With r²SCAN+U+rVV10, we obtain for K2NbVCl6 (space group C2/m, No. 12) a computed Eg^dir of 2.05 eV.
Calculations on defect chalcopyrite HgAl2Te4 with r²SCAN yield a formation energy per atom of -0.5 eV per atom.
Calculations on Ba2TaBN4 (space group I-4, No. 82) with r²SCAN yield a formation energy per atom of -1.0 eV per atom.
With r²SCAN+U linear response, Monte Carlo, we obtain for Ba3Co3O8 (space group P21) (transition: Néel) a Néel point calculated by the linear-response method of 400 K.